Simulation summary

harmonic transition-state theory on r2SCAN+rVV10//rev-vdW-DF2 gives the reaction MoCp(CO)* → Mo(Cp)* + CO* on Mo(111) (remark: the same calculation in rev-vdW-DF2 missed its lab check on barriers) a lg(k_fwd/s⁻¹) at 200 °C of 10.7, a lg(k_fwd/s⁻¹) at 300 °C of 11.1, a lg(k_fwd/s⁻¹) at 400 °C of 11.4 and a log10(k_rev/s⁻¹) at 300 °C, per site at unit coverages of 6.3.
harmonic transition-state theory on RPBE//rev-vdW-DF2 gives the elementary step CHCHCH* + O* → CHCHC* + OH* on Rh(211) a log10 k_fwd (s⁻¹ per site, unit coverages) at 200 °C of 1.5, a log10 k_fwd (s⁻¹ per site, unit coverages) at 300 °C of 3.5, a log10 k_fwd (s⁻¹ per site, unit coverages) at 400 °C of 4.9 and a log10(k_rev/s⁻¹) at 300 °C, per site at unit coverages of -3.0.
harmonic transition-state theory on optB88-vdW//rev-vdW-DF2 gives the splitting of surface-bound SiH3F into surface-bound SiH2F and one hydrogen adatom on the molybdenum/silicon-terminated (110) face of tetragonal MoSi2 (remark: the same calculation in rev-vdW-DF2 missed its lab check on barriers; it probably has a faster way to split) a lg(k_fwd/s⁻¹) at 200 °C of 12.8, a lg(k_fwd/s⁻¹) at 300 °C of 12.8, a lg(k_fwd/s⁻¹) at 400 °C of 12.8, a log10(k_rev/s⁻¹) at 300 °C, per site at unit coverages of 11.8 and a log10 of the reaction probability per gas-surface collision at 300 °C of 0.0.
harmonic transition-state theory on rev-vdW-DF2 gives AlCl2I(a) → AlClI(a) + Cl(a) on NiAl(110)-Al/Ni (remark: this method missed its lab check on barriers; a pose with a barely broken bond is lower) a lg(k_fwd/s⁻¹) at 200 °C of 7.6, a lg(k_fwd/s⁻¹) at 300 °C of 8.5 and a lg(k_fwd/s⁻¹) at 400 °C of 9.2.